Fe3Co3Ni (I4mm), (110)-plane biaxial strain: +2.4%; HSE; D(E) averaged from about 0.2 eV below to about 0.2 eV above EF 0.432 states/eV per atom; spin polarisation near the Fermi level -56.22 %; largest local spin magnetic moment μ_spin 3.136 μ_B